First-principles data

Within r2SCAN+rVV10, amorphous Zn74Ge26 oxide (remark: a learned potential made the glass) is found to have a volumetric mass density of 5.17 g/cm³.
amorphous Si–Y–Mg–O–N (26.5 at.% Si, 11.3 at.% Y, 2.4 at.% Mg, 34.7 at.% O and 25.1 at.% N) was studied in r2SCAN+rVV10 (remark: a learned potential made the glass), where its mass per unit volume equals 3.595 g/cm³, its modulus of elasticity equals 132.630 GPa, its average coordination number of the cations equals 4.761, its avg. bond length equals 1.969 angstrom and its per-atom formation energy equals -2.392 eV atom⁻¹.
amorphous Al–La–Ta–Si–O (19.7 at.% Al, 11 at.% La, 3.8 at.% Ta, 3.4 at.% Si and 62.2 at.% O) was studied in a learned potential, where its density (d) equals 4.666 g/cm³, its atomic number density ρ_0 equals 73.417 atoms/nm³ and its average coordination number of the cations equals 5.299.
amorphous GeSeS (atomic ratio Ge:Se:S = 21:46:33) was studied in r2SCAN+rVV10 (remark: a learned potential made the glass), where its mass per unit volume equals 3.436 g/cm³, its modulus of elasticity equals 11.334 GPa, its average atomic coordination equals 2.420, its avg. bond length equals 2.295 angstrom and its per-atom formation energy equals -0.122 eV atom⁻¹.
Within r2SCAN+rVV10, amorphous Al–Ca–Si–O (15.4 at.% Al, 13.8 at.% Ca, 11.3 at.% Si and 59.5 at.% O) (remark: a learned potential made the glass) is found to have a mass per unit volume of 2.825 g/cm³, a modulus of elasticity of 83.619 GPa, an average coordination number of the cations of 4.814, an avg. bond length of 2.007 angstrom and a per-atom formation energy of -3.231 eV atom⁻¹.
Within r2SCAN+rVV10, amorphous Si–Li–O (31.6 at.% Si, 3.5 at.% Li and 64.9 at.% O) (remark: a learned potential made the glass) is found to have a mass per unit volume of 2.285 g/cm³, a modulus of elasticity of 66.378 GPa, an average coordination number of the cations of 3.962, an avg. bond length of 1.652 angstrom and a per-atom formation energy of -2.949 eV atom⁻¹.
amorphous Si–Zr–O (29 at.% Si, 4.3 at.% Zr and 66.7 at.% O) was studied in r2SCAN+rVV10 (remark: a learned potential made the glass; the cells have voids), where its volumetric mass density equals 2.52 g/cm³.
amorphous WCoTa (atomic ratio W:Co:Ta = 58:27:15) was studied in r2SCAN meta-GGA (remark: a learned potential made the glass), where its volumetric mass density equals 16.5 g/cm³.